crystal & case & theory & remark & shift of the electron barrier (positive if the effective work function rises) [eV] \\
\hline
O interstitial in a TiN(001)/monoclinic ZrO$_2$(010)/TiN(001) stack containing 5.5 additional O per nm² & interface #1, 2.5 Å from the electrode's outermost atomic layer, 9.2×10¹³/cm² & HSE06 & one site in one model; only its sign was checked against measurements & 0.19 \\
O on N's site in a stack of orthorhombic Hf0.5Zr0.5O2 between TiN(111) electrodes with 5.6 more O per nm² & located in the electrode at a distance of 3.5 Å from interface #1, CN = 6 (Ti), areal concentration 6.3×10¹³ cm⁻² & r²SCAN & one site in one model; the oxide holds a little charge at the Fermi level; only its sign was checked against measurements & -0.01 \\
Si_Ti in an amorphous-HfO$_2$ stack between TiN(001) electrodes carrying 5.2×10¹⁴ additional O per cm² & 0.9 Å from the outermost atomic plane of the electrode at interface 1, coordinated by 5 N and 1 O, 8.6×10¹³ cm⁻² & PBEsol & one site in one model; the defect moves or rebonds away from this site; includes another atom's leaving its site; only its sign was checked against measurements & -0.32 \\